| compound | symmetry | functional | result |
|---|---|---|---|
| ScZr3Pd4 | I4/mmm, no. 139 | r2SCAN | DOS at E_F 0.82 per eV per atom |
| Li4InTcO6 | C2, no. 5 | r2SCAN | hole effective mass along the b axis 3.0 m_e; valence-band hole effective mass at an angle of 8° to a 4.2 m_e; hole effective mass m_h* at 8° from the (001) normal 6.4 m_e |